DFT results

formula & symmetry & theory & enthalpy of formation [eV/atom] \\
\hline
monoclinic ordered Sn$_{0.6}$Si$_{0.1}$Ge$_{0.3}$ & Pm, no. 6 & PET-OMat-S (machine-learned potential) & 0.06 \\
La3Ga & Pm-3m & PBE & -0.26 \\